Hf4Zr2CN5 (space group C2/m), (010) surface, 14.5 Å film by r²SCAN+SOC (remark: doubtful: it includes the strain energy of another functional's geometry) => surface energy 2.95 J/m²
rhombohedral TlKI₂ (space group R-3m) by HSEsol => computed widest gap near the Fermi level 3.675 eV, computed gap between filled and empty levels 3.675 eV
Bi₅SbS₃Te₆, neutral S vacancy (site 2 of 3) in a sheet, cell size N_atoms = 30 by r²SCAN (remark: doubtful: the cells may differ in a second way, such as a distortion that only some of them made, so their differences needn't come from the stated change) => electron affinity 4.15 eV
tetragonal Zn₂CaSi₂ (space group I4/mmm), Al-on-Si substitution, 1-in-10 replacement by BEEF-vdW (remark: doubtful: it includes the strain energy of another functional's geometry) => substitution energy -0.05 eV
(11-20) hexagonal Ga₃Ba₂Si surface (space group P-6m2), 8.6 Å thick film by BLYP => density of states within about 0.2 eV of the Fermi level 0.580 states/eV per atom
Ba4Si2Te7S (space group Pm) by r²SCAN => hole mass (harmonic mean over directions) 0.967 m_e, energy of mixing from Ba2SiS4 and Ba2SiTe4 in the Ama2 structure -19.73 meV/atom
tetragonal CuRh₂W (space group I4/mmm) by HSE => density of states within about 0.2 eV of the Fermi level 0.353 states/eV per atom, mean Fermi velocity 6.950 10⁵ m/s
trigonal CuLiNaF₆ (space group P312) by r²SCAN+D3(BJ)-ATM => density of states within about 0.2 eV of the Fermi level 0.586 states/eV per atom, spin polarisation near the Fermi level 100 %, largest spin moment on one atom 0.639 μB
(110) cubic PtK₂ surface (space group Fm-3m), 10.6 Å thick film by HSE => electron affinity 1.76 eV
monoclinic ordered Ge₀.₇₅Si₀.₂₅C (space group Cm) by HSE => computed band gap 0.46 eV
orthorhombic TaZr₂Ge₆ (space group C222) by PET-MAD-S 1.6 (machine-learned potential) => shear modulus (Hill average) 78.19 GPa, Young's modulus (Hill average) 191.0 GPa, highest zone-centre vibration of the computed cell 253.4 cm⁻¹, energy of mixing from ZrGe2 and TaGe2 in the P6222 structure 1.004 meV/atom, Poisson's ratio (Hill average) 0.221, longitudinal speed of sound in a polycrystal 5.085 km/s
(110) tetragonal Pd₈Cr surface (space group I4/mmm), 11.6 Å thick film by HSE (remark: not the ground state) => net moment 0.23 μB per atom